First-principles data

compound & space group & case & theory & remark & result \\
\hline
Ga$_3$K & #22 & - & GGA-PBEsol & - & theoretical occupied-unoccupied gap 0.197 eV \\
Al$_7$P$_4$As$_2$Sb & #160 & neutral As antisite on the Al site (site 7 of 7), 56 atoms/cell & LDA & - & theoretical occupied-unoccupied gap 0.057 eV \\
TaBiBa$_2$O$_6$ & #148 & W-on-Ba substitution, on 1 of 6 sublattice sites & r²SCAN & - & theoretical occupied-unoccupied gap 1.016 eV \\
ordered K$_{0.5}$Na$_{0.5}$AlGe & #99 & Si-on-Ge substitution (site 2 of 2), 25% Si substitution & r²SCAN & - & theoretical occupied-unoccupied gap 0.000 eV \\
Ba2GaSnAs & P-1 & neutral Sn-on-As antisite, 30-atom cell & HSE06 & - & theoretical occupied-unoccupied gap 0.099 eV; total magnetic moment per cell 1 μ_B; highest spin moment of any atom 0.191 μ_B \\
BiSbOS$_2$ & #129 & P-on-S substitution (1-fold site), 12.5% P substitution & HSE06+D3(BJ) & - & theoretical occupied-unoccupied gap 0.000 eV \\
ordered Cd$_{0.2}$Hg$_{0.8}$S$_{0.5}$Se$_{0.5}$ & #1 & - & rMS-RPBEl & - & theoretical occupied-unoccupied gap 0.000 eV \\
BiCrF6 & R-3 & neutral Bi vacancy, 32-atom cell & DSH & - & theoretical occupied-unoccupied gap 5.492 eV; total magnetic moment per cell 9 μ_B; highest spin moment of any atom 2.919 μ_B \\
dithallium tritelluride (Tl$_2$Te$_3$) & #12 & Se-on-Te substitution (4-fold site), on 1 of 18 sublattice sites & HSE06 & - & theoretical occupied-unoccupied gap 0.000 eV \\
BiAgBa & #194 & Ca-on-Ba substitution, on 1 of 8 sublattice sites & WC & - & theoretical occupied-unoccupied gap 0.000 eV \\
HfS3 & P21/m & Pb substituting for S (site 2 of 3), 1 in 24 & HSE06 & - & theoretical occupied-unoccupied gap 0.000 eV \\
NaMnSi2O6 & C2/c & Pt substituting for Mn, 1 in 4 & GGA-PBEsol & - & theoretical occupied-unoccupied gap 0.204 eV \\
ordered AlP$_{0.375}$As$_{0.5}$Sb$_{0.125}$ & #6 & neutral Sb vacancy defect, 64 atoms/cell & DSH & - & theoretical occupied-unoccupied gap 0.829 eV; total magnetic moment per cell 1 μ_B; highest spin moment of any atom 0.068 μ_B \\
BiAg$_{12}$La$_{12}$Sb$_{11}$ & #157 & - & SG4 & - & theoretical occupied-unoccupied gap 0.000 eV \\
ordered TiSnS$_{0.5}$Se$_{3.5}$ & #156 & neutral S antisite on the Se site (site 7 of 7), 36 atoms/cell & optB86b-vdW & - & theoretical occupied-unoccupied gap 0.000 eV \\
Ga$_5$InSb$_6$ & #115 & Hg-on-Ga substitution (site 3 of 3), on 1 of 10 sublattice sites & r2SCAN+SOC & - & theoretical occupied-unoccupied gap 0.000 eV \\
BiSbTe3 & R3m & Pb substituting for Bi, 14.3% Pb & rev-vdW-DF2 & - & theoretical occupied-unoccupied gap 0.000 eV \\
Al$_2$Ga$_6$N$_5$P$_3$ & #6 & Ge-on-P substitution (site 1 of 3), on 1 of 6 sublattice sites & HSE06 & doubtful: the cell isn't fully relaxed & theoretical occupied-unoccupied gap 0.000 eV \\
CuAlSe2 & P42/m & Cd substituting for Cu, 1 in 8 & LC-ωPBE & - & theoretical occupied-unoccupied gap 5.480 eV; total magnetic moment per cell 1 μ_B; highest spin moment of any atom 0.311 μ_B \\
In$_7$P$_4$As$_2$Sb & #8 & N-on-P substitution (site 3 of 4), on 1 of 12 sublattice sites & HSE06 & - & theoretical occupied-unoccupied gap 0.000 eV \\
ordered RbMg$_{0.5}$Cd$_{0.5}$F$_3$ & #123 & O-on-F substitution (next to 2 Cd), on 1 of 18 sublattice sites & r2SCAN+D3(BJ)-ATM & - & theoretical occupied-unoccupied gap 1.416 eV \\
stannite-type copper zinc germanium selenide & - & Fe-on-Zn substitution, on 1 of 4 sublattice sites & PBEsol+U & - & theoretical occupied-unoccupied gap 0.070 eV \\
Sr2Zn2Sb2O & P63/mmc & B substituting for Zn, 1 in 12 & GGA-PBEsol & - & theoretical occupied-unoccupied gap 0.000 eV \\
wurtzite GaP & P63mc & Bi substituting for Ga, 12.5% Bi & LDA & - & theoretical occupied-unoccupied gap 0.170 eV \\
AgH$_2$SO$_5$ & #2 & neutral Ag vacancy defect (site 1 of 2), 36 atoms/cell & r²SCAN & - & theoretical occupied-unoccupied gap 0.326 eV \\
SnPb$_2$S$_2$Se & #6 & - & r2SCAN+SOC & - & theoretical occupied-unoccupied gap 0.066 eV \\
ordered InP$_{0.75}$As$_{0.25}$ & #24 & Pb-on-In substitution (next to 4 P), 12.5% Pb substitution & r2SCAN+SOC & - & theoretical occupied-unoccupied gap 0.000 eV \\
ordered Mg$_{0.25}$Hg$_{0.5}$Zn$_{0.25}$Te & #160 & Br-on-Te substitution (next to 3 Hg and 1 Zn), on 1 of 16 sublattice sites & LDA & - & theoretical occupied-unoccupied gap 0.000 eV \\
Cu$_3$P$_2$O$_8$ & #146 & neutral H interstitial, 26 atoms/cell & PBE0 & not the ground state & theoretical occupied-unoccupied gap 0.000 eV; total magnetic moment per cell 5 μ_B; highest spin moment of any atom 0.762 μ_B \\
In$_6$N$_2$PAs$_3$ & #1 & C-on-As substitution (site 2 of 3), on 1 of 6 sublattice sites & HSE06 & - & theoretical occupied-unoccupied gap 0.000 eV \\
AuK$_2$AsS$_4$ & #11 & neutral S antisite on the Au site, 32 atoms/cell & HSEsol & - & theoretical occupied-unoccupied gap 1.319 eV; total magnetic moment per cell 1 μ_B; highest spin moment of any atom 0.303 μ_B \\
hexagonal tungsten disilicide & #180 & Cu-on-Si substitution, on 1 of 18 sublattice sites & GGA-PBEsol & - & theoretical occupied-unoccupied gap 0.000 eV \\